Computed values

BaSrCu4O4 [I-4m2, tetragonal]; SevenNet-0 (machine-learned potential); heat of formation: -1.38 eV per atom
NbS2Cl2 [C2/m, monoclinic], 2D slab, 1-layer-thick film; LDA (remark: doubtful: it includes the strain energy of another functional's geometry); heat of formation: -1.22 eV per atom